Computed values

According to r2SCAN meta-GGA, Cr5Ir6Si (space group Immm, No. 71) has a states at Fermi level with spin-orbit coupling of 0.46 per eV per atom and a cohesive energy with spin-orbit coupling of 5.40 eV/atom.

At the r2SCAN meta-GGA level, V3W3Sn2 (space group R32, No. 155) shows a states at Fermi level with spin-orbit coupling of 0.45 per eV per atom.

According to r2SCAN meta-GGA, Rh6IrZn (space group C2/m) has a states at Fermi level with spin-orbit coupling of 1.01 per eV per atom and a cohesive energy with spin-orbit coupling of 5.03 eV/atom.

At the r2SCAN meta-GGA level, CaEu2OsO6 (space group P21/c) shows a states at Fermi level with spin-orbit coupling of 1.00 per eV per atom.